{"formula": "CaLa4Y", "sg": "P4/mmm", "case": "(101) surface, 10.7 Å film", "xc": "PBEsol", "γ_surf [J/m^2]": 0.88}
{"formula": "CsRbCuAuCl6", "sg": "I-4m2, tetragonal", "xc": "PBEsol+U", "remark": "doubtful: it includes the strain energy of another functional's geometry", "E_mix (ref. Cs2CuAuCl6 and Rb2CuAuCl6, both I4/mmm) [meV per atom]": 0.632}
{"formula": "Hf2GaC", "sg": "R-3m", "xc": "PET-MAD-S 1.6 (machine-learned potential)", "lowest q = 0 optical phonon frequency ν_opt (minus sign if imaginary) [cm-1]": 105.8}
{"formula": "NaCd4As3", "sg": "R-3m, rhombohedral", "case": "Mg at the Cd position (3-fold site), 1-in-16 replacement", "xc": "HSE06", "average DOS within approximately ±0.4 eV of the Fermi level [states/eV per atom]": 0.033}
{"formula": "Mg2TiAu3", "sg": "P4/mmm", "case": "(101) surface, 12.1 Å film", "xc": "LDA", "remark": "doubtful: it includes the strain energy of another functional's geometry", "γ_surf [J/m^2]": 1.86}
{"formula": "Ni3AuBi8", "sg": "R-3, rhombohedral", "xc": "MACE-MPA-0 (machine-learned potential)", "remark": "without LO-TO splitting", "highest phonon wavenumber at q = 0 (without LO–TO splitting) [cm-1]": 184}
{"formula": "K2MnCl4Br2", "sg": "I4/mmm", "case": "Re substituting for Mn, 1 in 4", "xc": "HSE06", "calculated energy gap between occupied and unoccupied states [eV]": 1.063, "net magnetic moment of the simulation cell (spin only) [μ_B]": 12, "largest local spin magnetic moment μ_spin [μ_B]": 3.326}
{"formula": "VIr6Rh", "sg": "P4/mmm, tetragonal", "case": "Nb at the vanadium position, 1-in-4 replacement", "xc": "PBEsol", "substitutional energy [eV]": -0.16}
{"formula": "SiC (silicon carbide)", "sg": "Cm, monoclinic", "case": "B at the C position (site 3 of 7), 14.3% B doping", "xc": "HSE06", "average DOS within approximately ±0.4 eV of the Fermi level [states/eV per atom]": 0.103}
{"formula": "LiEuPSe4", "sg": "Ama2, orthorhombic", "case": "neutral Eu monovacancy, 28-atom host supercell", "xc": "PBEsol", "average DOS within approximately ±0.4 eV of the Fermi level [states/eV per atom]": 1.119, "spin polarization near the Fermi level [%]": 78.09, "net magnetic moment of the simulation cell (spin only) [μ_B]": 19.17, "largest local spin magnetic moment μ_spin [μ_B]": 6.602}
{"formula": "Nb4Mn5Al", "sg": "P4/mmm, tetragonal", "case": "neutral Nb-on-Al antisite defect, 40-atom host supercell", "xc": "PBEsol", "remark": "doubtful", "spin polarization near the Fermi level [%]": -12.73, "net magnetic moment of the simulation cell (spin only) [μ_B]": 2.339, "largest local spin magnetic moment μ_spin [μ_B]": 0.265}
{"formula": "NaAgCdSe2", "sg": "P3m1, trigonal", "xc": "PBEsol", "volume per atom [A^3/atom]": 23.4}
{"formula": "Pb3Zn2S5 (010) surface", "sg": "C2/m, monoclinic", "case": "d_slab = 4.1 Å", "xc": "HSE06", "mean nearest-neighbour distance [angstrom]": 2.391, "geometric slab thickness excluding atomic radii [angstrom]": 3.334, "shortest nearest-neighbor distance [angstrom]": 2.250}
{"formula": "Be8PO7", "sg": "Cm", "case": "far pair", "xc": "PBEsol", "remark": "doubtful: the cell, or its vacuum, may be too small for this result", "energy of the pair relative to the two isolated defects [eV]": -1.636}
{"formula": "Ta2O5 (tantalum pentoxide)", "sg": "Pmmn, orthorhombic", "case": "Ce at the Ta position, 25% Ce doping", "xc": "r2SCAN", "net magnetic moment of the simulation cell (spin only) [μ_B]": 0.945, "largest local spin magnetic moment μ_spin [μ_B]": 0.254}
{"formula": "U2Co2In (100) surface", "sg": "P4/mbm, tetragonal", "case": "d_slab = 7.3 Å", "xc": "LDA", "net magnetic moment μ [μB per atom]": 0.50}
{"formula": "Y2Sc5N7", "sg": "Immm, orthorhombic", "xc": "PBEsol", "average DOS within approximately ±0.4 eV of the Fermi level [states/eV per atom]": 0.045}
{"formula": "AuInBi (11-20) surface", "sg": "P3m1, trigonal", "case": "d_slab = 9.4 Å", "xc": "BEEF-vdW", "remark": "doubtful", "average DOS within approximately ±0.2 eV of the Fermi level [states/eV per atom]": 0.417}
{"formula": "LaTaSi3", "sg": "P63/mmc, hexagonal", "xc": "PBEsol", "lowest q = 0 optical phonon frequency ν_opt (minus sign if imaginary) [cm-1]": 92.31}
{"formula": "ScPtPdIn (110) surface", "sg": "F-43m, cubic", "case": "d_slab = 6.9 Å", "xc": "HSE06", "calculated E_gap [eV]": 0.00}
{"formula": "In5AlAs6 (10-10) surface", "sg": "P31m, trigonal", "case": "d_slab = 19.1 Å", "xc": "N12-SX", "calculated lowest direct band-gap energy E_dir [eV]": 1.332}
{"formula": "CaH2F4 (010) surface", "sg": "Fddd, orthorhombic", "case": "d_slab = 12.6 Å", "xc": "HSE06", "CBM depth below vacuum [eV]": 1.08}
{"formula": "NiAg2Cu4 (11-20) surface", "sg": "R3m, rhombohedral", "case": "d_slab = 4.0 Å", "xc": "HSEsol", "work function Φ [eV]": 4.35}
{"formula": "chalcopyrite copper aluminum ditelluride", "observed": "band gap = 2.06 eV (approximate)", "xc": "SCAN0", "calculated widest gap in the density of states around EF [eV]": 3.188, "calculated energy gap between occupied and unoccupied states [eV]": 3.188}
{"formula": "NdNiSb2", "sg": "P4/nmm, tetragonal", "xc": "PBEsol+U", "calculated E_gap [eV]": 0.00}
{"formula": "Rb3OI", "sg": "P63/mmc", "case": "(11-20) surface, 7.7 Å film", "xc": "HSEsol+SOC", "calculated E_gap [eV]": 2.06}
{"formula": "ordered Hf2.5Ti2.5Ge3", "sg": "Amm2, orthorhombic", "xc": "r2SCAN", "average DOS within approximately ±0.4 eV of the Fermi level [states/eV per atom]": 0.552}
{"formula": "YScPt2", "sg": "P21/m", "case": "Pd substituting for Pt (10-fold site), 1 in 16", "xc": "r2SCAN+rVV10", "average DOS within approximately ±0.4 eV of the Fermi level [states/eV per atom]": 0.503}
{"formula": "Ta2NbIn2S6", "sg": "C2, monoclinic", "case": "neutral Ta-on-In antisite defect, 33-atom host supercell", "xc": "optB88-vdW", "average DOS within approximately ±0.4 eV of the Fermi level [states/eV per atom]": 0.380}
{"formula": "MoTe2", "case": "V substituting for Mo in a sheet, 1 in 12", "xc": "PBEsol", "work function Φ [eV]": 4.95}
{"formula": "Sr2ZnNBi (010) surface", "sg": "P21/m, monoclinic", "case": "d_slab = 6.3 Å", "xc": "HISS", "calculated lowest direct band-gap energy E_dir [eV]": 1.344}
{"formula": "Y2NiZn", "sg": "P4/mmm", "case": "(110) surface, 9.7 Å film", "xc": "HISS", "average DOS within approximately ±0.2 eV of the Fermi level [states/eV per atom]": 0.595}